Computed values

Task: estimate the transition-state theory on HSE06-D3(BJ)//r2SCAN+rVV10 result for the reaction SiH2Cl2(g) → SiHCl2* + H* (dissociative adsorption) at the two atoms of one dimer (bare Si and bare Si) on clean Si(001)-2×1 (2.36 nm² cell) (remark: r2SCAN+rVV10 missed its lab check on barriers).
Answer: log10 k_ads→TS (k in s⁻¹) at 800 °C 10.4 and log10 k_ads→TS (k in s⁻¹) at 1000 °C 10.6

Q: What does transition-state theory on RPBE//r2SCAN+rVV10 give for the reaction O-Ti(C5H5)(NMe2)2* + H2O → O-Ti(C5H5)(NMe2)(OH)* + HNMe2 (co-reactant's ligand exchange; following O-H* + TiCp(NMe2)3 → O-Ti(C5H5)(NMe2)2* + HNMe2; the grafted Ti is bonded to one O of the surface) on α-cristobalite SiO2(101) at a hydroxyl coverage of 4.9 nm⁻² (one OH per silanol Si) (A_cell = 1.63 nm²) (remark: r2SCAN+rVV10 missed its lab check on barriers; a higher saddle may lie on the way; a lower path may exist)?
A: The log10 surface reaction rate constant (s⁻¹, from the adsorbed state, 300 °C) is 3.1 and the log10 surface reaction rate constant (s⁻¹, from the adsorbed state, 400 °C) is 4.6.

Q: What does transition-state theory on r2SCAN+rVV10 give for the reaction Ge-H* + Ti(NMe2)4 → Ge-Ti(NMe2)3* + HNMe2 (ligand exchange on a hydrogen-ended surface) on Ge(100)-(2×1), with one H on each dimer atom (1.28 nm² cell) (remark: not checked against measurements; a lower path may exist)?
A: The log10 k_ads→TS (k in s⁻¹) at 100 °C is 9.2, the log10 k_ads→TS (k in s⁻¹) at 200 °C is 10.0, the log10 k_ads→TS (k in s⁻¹) at 300 °C is 10.5 and the log10 k_ads→TS (k in s⁻¹) at 400 °C is 10.9.

Task: estimate the transition-state theory on HSE06-D3(BJ)//r2SCAN+rVV10 result for the reaction O-H* + SiH3Me → O-SiH2Me* + H2 (first ligand exchange) on hydroxylated monoclinic HfO2(-111), with 2.3 terminal OH and 2.3 bridging OH per nm² (1.31 nm² cell) (remark: r2SCAN+rVV10 missed its lab check on barriers).
Answer: log10 surface reaction rate constant (s⁻¹, from the adsorbed state, 300 °C) 5.9 and log10 surface reaction rate constant (s⁻¹, from the adsorbed state, 400 °C) 6.9

Q: What does transition-state theory on HSE06-D3(BJ)//r2SCAN+rVV10 give for the reaction N-Ti(NH2)(NMe2)2* + NH3 → N-Ti(NH2)2(NMe2)* + HNMe2 (co-reactant's ligand exchange; following N-H* + Ti(NMe2)4 → N-Ti(NMe2)3* + HNMe2 and then N-Ti(NMe2)3* + NH3 → N-Ti(NH2)(NMe2)2* + HNMe2; the grafted Ti is bonded to one NH of the surface) on β-Si3N4(0001) surface with 6.0 NH2/nm² and 6.0 NH/nm² (A_cell = 1.50 nm²) (remark: r2SCAN+rVV10 missed its lab check on barriers)?
A: The log10 surface reaction rate constant (s⁻¹, from the adsorbed state, 300 °C) is 4.1 and the log10 surface reaction rate constant (s⁻¹, from the adsorbed state, 400 °C) is 5.4.

Q: What does transition-state theory on HSE06-D3(BJ)//r2SCAN+rVV10 with a CCSD(T) cluster correction give for the reaction F* + H* → HF(g) (recombinative desorption) at two top atoms that face each other across a trough (Si-F and Ge-H) on Si(110) surface with all other surface sites capped by H (in-plane supercell area 1.25 nm²) (remark: r2SCAN+rVV10 missed its lab check on barriers; the products lie above the transition state; the saddle may be that of another motion)?
A: The log10 k (k in s⁻¹) at 400 °C is -8.9, the log10 k (k in s⁻¹) at 600 °C is -3.7, the log10 k (k in s⁻¹) at 800 °C is -0.4 and the log10 k (k in s⁻¹) at 1000 °C is 1.8.

Task: estimate the transition-state theory on HSE06-D3(BJ)//r2SCAN+rVV10 result for the reaction O-H* + TiCl4 → O-TiCl3* + HCl (first ligand exchange) on non-crystalline Al2O3 with 7.2 surface OH per nm² (in-plane supercell area 1.11 nm²) (remark: r2SCAN+rVV10 missed its lab check on barriers; a lower path may exist; one patch of a glass that a learned potential made; other bonds change too).
Answer: log10 k_ads→TS (k in s⁻¹) at 100 °C 5.7, log10 k_ads→TS (k in s⁻¹) at 200 °C 7.3, log10 k_ads→TS (k in s⁻¹) at 300 °C 8.4 and log10 k_ads→TS (k in s⁻¹) at 400 °C 9.1

Q: What does transition-state theory on r2SCAN+rVV10 give for the reaction H* + H* → H2(g) (recombinative desorption) at two top atoms that face each other across a trough (In-H and P-H) on otherwise clean InP(110) (1.47 nm² cell) (remark: this method missed its lab check on barriers)?
A: The log10 k (k in s⁻¹) at 400 °C is 8.0, the log10 k (k in s⁻¹) at 550 °C is 8.9 and the log10 k (k in s⁻¹) at 700 °C is 9.5.

Q: What does transition-state theory on rev-vdW-DF2//r2SCAN+rVV10 give for the reaction AlMe* → Al* + Me* (further dissociation; following AlMe3 → AlMe2* + Me* and then AlMe2* → AlMe* + Me*; the grafted Al is bonded to three Cu of the surface) on adsorbate-free Cu(111) (in-plane supercell area 0.88 nm²) (remark: not checked against measurements)?
A: The log10 k (k in s⁻¹) at 100 °C is -7.4, the log10 k (k in s⁻¹) at 200 °C is -3.3, the log10 k (k in s⁻¹) at 300 °C is -0.6 and the log10 k (k in s⁻¹) at 400 °C is 1.3.

Task: estimate the transition-state theory on RPBE//r2SCAN+rVV10 result for the reaction SiH3(NiPr2) → SiH3* + NiPr2* (dissociative adsorption) on bare Ta(110) (1.23 nm² cell) (remark: r2SCAN+rVV10 missed its lab check on barriers; a barrierless path may exist; a lower path may exist).
Answer: log10 k_ads→TS (k in s⁻¹) at 100 °C 10.5, log10 k_ads→TS (k in s⁻¹) at 200 °C 11.0, log10 k_ads→TS (k in s⁻¹) at 300 °C 11.4 and log10 k_ads→TS (k in s⁻¹) at 400 °C 11.6

Q: What does transition-state theory on ωB97M-V//r2SCAN+rVV10 give for the etch step *Ga + *AsH + HF(g) + H2O(g) → *Ga-F + *AsH-H + H2O(g) (HF splitting its H-F bond over Ga and AsH, with H2O as the proton's relay) on GaAs(100)-(2 × 2) As-dimer surface, each dimer holding one H (1.28 nm² slab cell) (remark: not checked against measurements)?
A: The log10 k_ads→TS (s⁻¹) at 25 °C, adsorbed state as reactant is -7.4, the log10 k_ads→TS (s⁻¹) at 250 °C, adsorbed state as reactant is 0.6 and the log10 k_ads→TS (s⁻¹) at 600 °C, adsorbed state as reactant is 4.8.

Task: estimate the transition-state theory on r2SCAN+rVV10 result for the reaction NMe2* → MeN=CH2* + H* (ligand's decomposition on a metal; following HNMe2 → NMe2* + H) on adsorbate-free W(110) (in-plane supercell area 1.13 nm²).
Answer: log10 k (k in s⁻¹) at 100 °C 7.6, log10 k (k in s⁻¹) at 200 °C 8.7, log10 k (k in s⁻¹) at 300 °C 9.4 and log10 k (k in s⁻¹) at 400 °C 9.9